Simulation summary

Task: estimate the PBEsol result for the (010) surface of SrGaBi [Pnma] (9.7 Å film).
Answer: γ$_{surf}$ 0.64 J/m²

Task: estimate the HSE06 result for a (0 0 1)-oriented surface of lutetium orthoniobate [C2/m] (6.7 Å thick film).
Answer: γ$_{surf}$ 1.09 J/m²

Task: estimate the HSE06 result for a (1 0 1)-oriented surface of nickel germanide NiGe$_{4}$ [P4/nbm] (7.6 Å thick film) (remark: doubtful: it includes the strain energy of another functional's geometry).
Answer: γ$_{surf}$ 0.46 J/m²

Task: estimate the PBEsol result for the (010) surface of Ru2Co3Ni2 [Cm] (7.1 Å film).
Answer: γ$_{surf}$ 3.01 J/m²

Task: estimate the r2SCAN result for the (010) surface of Au3In2Sn [P21/m] (5.8 Å film) (remark: doubtful: it includes the strain energy of another functional's geometry).
Answer: γ$_{surf}$ 0.60 J/m²

Q: What does MACE-MPA-0 (machine-learned potential) give for a (0 1 0)-oriented surface of ordered BeHg$_{0.5}$Zn$_{0.5}$S$_{2}$ [Cm] (3.7 Å thick film)?
A: The γ$_{surf}$ is 0.19 J/m².

Q: What does r2SCAN+SOC give for the (101) surface of Zn2GeTe4 [I-42m] (10.6 Å film) (remark: doubtful: it includes the strain energy of another functional's geometry)?
A: The γ$_{surf}$ is 0.26 J/m².

Task: estimate the PET-OMat-S (machine-learned potential) result for a (1 1 0)-oriented surface of titanium iron nitride Ti$_{3}$FeN [Cmcm] (11.4 Å thick film).
Answer: γ$_{surf}$ 2.13 J/m²

Task: estimate the PBEsol result for a (11$\bar{2}$0)-oriented surface of rhodium nickel silicide RhNiSi$_{4}$ [R$\bar{3}$m] (7.8 Å thick film).
Answer: γ$_{surf}$ 1.47 J/m²

Q: What does HISS+SOC give for a (1 0 0)-oriented surface of Lu-Ni-In compound Lu$_{2}$Ni$_{2}$In [P4/mbm] (3.6 Å thick film) (remark: doubtful: it includes the strain energy of another functional's geometry)?
A: The γ$_{surf}$ is 1.39 J/m².

Q: What does PBEsol give for the NbWMn₄(101̄0) surface [P3̄m1, no. 164] (t_film = 12.2 Å) (remark: doubtful: the cells may be in different spin or electronic states, so their differences needn't come from the stated change)?
A: The γ$_{surf}$ is 3.53 J/m².

Q: What does HSE06 give for a (1 1 0)-oriented surface of orthorhombic molybdenum hemicarbide (7.4 Å thick film) (remark: doubtful: it includes the strain energy of another functional's geometry)?
A: The γ$_{surf}$ is 3.11 J/m².

Task: estimate the r2SCAN result for a (0 1 0)-oriented surface of Ti-Nb-Al compound Ti$_{2}$NbAl$_{3}$ [Cmmm] (11.9 Å thick film).
Answer: γ$_{surf}$ 1.75 J/m²

Task: estimate the r2SCAN+rVV10 result for a (0 1 0)-oriented surface of orthorhombic TlO$_{4}$Cl (8.6 Å thick film).
Answer: γ$_{surf}$ 0.25 J/m²

Task: estimate the optB86b-vdW result for a (10$\bar{1}$0)-oriented surface of InTeS$_{2}$ [R$\bar{3}$m] (5.4 Å thick film) (remark: doubtful: it includes the strain energy of another functional's geometry).
Answer: γ$_{surf}$ 0.52 J/m²

Task: estimate the PBEsol result for the (101) surface of Na2PdH4 [I4/mmm] (12.3 Å film).
Answer: γ$_{surf}$ 0.20 J/m²

Task: estimate the HSE06 result for a (1 1 0)-oriented surface of LaOH [F$\bar{4}$3m] (9.9 Å thick film).
Answer: γ$_{surf}$ 0.75 J/m²

Task: estimate the r2SCAN result for the (11-20) surface of Mg4Ag3Sn [R-3m] (9.5 Å film).
Answer: γ$_{surf}$ 0.72 J/m²

Task: estimate the LDA result for a (1 1 0)-oriented surface of Zr$_{8}$C$_{3}$N$_{2}$ [C2/m] (11.1 Å thick film) (remark: doubtful: it includes the strain energy of another functional's geometry).
Answer: γ$_{surf}$ 2.49 J/m²

Task: estimate the PBEsol result for a (1 0 0)-oriented surface of calcium copper oxide Ca$_{2}$Cu$_{3}$O$_{5}$ [Cmmm] (7.7 Å thick film).
Answer: γ$_{surf}$ 1.09 J/m²

Task: estimate the PBEsol result for a (1 0 0)-oriented surface of hafnium titanium chromium nitride Hf$_{2}$TiCrN$_{4}$ [I$\bar{4}$m2] (8.8 Å thick film).
Answer: γ$_{surf}$ 1.36 J/m²

Q: What does PET-OMAD-S (machine-learned potential) give for a (1 0 0)-oriented surface of La-Rh-Pd-In compound LaRhPdIn$_{2}$ [P4/nmm] (6.8 Å thick film)?
A: The γ$_{surf}$ is 0.99 J/m².

Task: estimate the MACE-MPA-0 (machine-learned potential) result for a (11$\bar{2}$0)-oriented surface of zirconium aluminum carbide Zr$_{2}$AlC [R$\bar{3}$m] (9.9 Å thick film).
Answer: γ$_{surf}$ 2.06 J/m²

Task: estimate the LDA result for a (11$\bar{2}$0)-oriented surface of calcium gold arsenide CaAuAs [P6$_{3}$mc] (11.0 Å thick film) (remark: doubtful: it includes the strain energy of another functional's geometry).
Answer: γ$_{surf}$ 0.93 J/m²